DFT results

compound, space group, system, functional, remark, top optical phonon [cm-1]
triclinic ordered Mg0.5Hg0.5SnAs1.5P0.5, P1, -, GGA-PBEsol, without LO-TO splitting, 341
cubic Fe3Ge, Fm-3m, -2.4% strain applied along the [111] axis, MACE-MPA-0 (machine-learned potential), without LO-TO splitting, 269
monoclinic YLuCu2Te4, P2/m, -, PET-OMat-S (machine-learned potential), without LO-TO splitting, 171
tetragonal Lu2GeMoO8, I-4, -, GGA-PBEsol, without LO-TO splitting, 848
orthorhombic Pd4Si, Cmmm, -, vdW-DF, without LO-TO splitting, 322
orthorhombic WAlS4, Cmmm, +3.6% shear deformation between [100] and [001], MACE-MPA-0 (machine-learned potential), without LO-TO splitting, 417
Ba3Bi2O8, R-3m, -, r2SCAN+D3(BJ), without LO-TO splitting, 690
CaBiN, Pmmn, -, PET-OMAD-S (machine-learned potential), without LO-TO splitting, 531
cubic NbPtAl, F-43m, -, r²SCAN, without LO-TO splitting, 285
rhombohedral HfSnPtSe6, R3, "+2.4% biaxial strain in (0001), no Poisson relaxation", PET-OMat-S+D3(BJ) (machine-learned potential), without LO-TO splitting, 213
monoclinic PtPdSe4, C2/m, -, r2SCAN+D3(BJ), without LO-TO splitting, 234
monoclinic LaTe2, C2/m, -, GGA-PBEsol, without LO-TO splitting, 150
monoclinic LaAlSe2, P21, -, GGA-PBEsol, without LO-TO splitting, 317
rhombohedral Mg5C, R-3m, -, rVV10, without LO-TO splitting, 515
trigonal RaMgAsH, P3m1, -, PET-MAD-S 1.6 (machine-learned potential), without LO-TO splitting, 1021
hexagonal NaBC, P63/mmc, -, GGA-PBEsol, without LO-TO splitting, 1067
InGa2Al2Sb5, I-4m2, -, HSE, without LO-TO splitting, 336
tetragonal Be4CdTe5, I-4m2, +1.6% strain applied along the [001] axis, HSE, without LO-TO splitting, 521
monoclinic K3Sc3Se2STe3, Cm, +0.8% strain applied along the [100] axis, GGA-PBEsol, without LO-TO splitting, 269
cubic HfPtNiZn, F-43m, +1% biaxial strain parallel to (111), r²SCAN, without LO-TO splitting, 175
tetragonal Ti5WGa2, I4/mmm, -, PET-OMat-S (machine-learned potential), without LO-TO splitting, 255
Ti2CuGe, P4/mmm, on the lattice of Ti2CuSn, HSE12s, without LO-TO splitting, 276
rhombohedral La2GaSe, R-3m, -, GGA-PBEsol, without LO-TO splitting, 171
tetragonal LaOsSi3, I4mm, -2% biaxial strain parallel to (001), HSE, without LO-TO splitting, 423
tetragonal ordered Mg0.4Cd0.2Zn0.4Se, I-4m2, -, GGA-PBEsol, without LO-TO splitting, 333
Sc2NiAs, Amm2, -2% biaxial strain in the (001) plane, r²SCAN, without LO-TO splitting, 278
tetragonal ScRhPt2, P4/mmm, -, LDA, without LO-TO splitting, 253
VTiSiC3, P3m1, -, r²SCAN, without LO-TO splitting, 791
monoclinic Ca2LaTaO6, C2/m, -, r²SCAN, without LO-TO splitting, 774
rhombohedral ordered ZnS0.2Se0.8, R3m, -2.4% biaxial strain parallel to (11-20), GGA-PBEsol, without LO-TO splitting, 329
tetragonal YIrAl4Si2, P4/mmm, -, HSE, without LO-TO splitting, 474
Mo2WAl, P4/mmm, -, r²SCAN, without LO-TO splitting, 341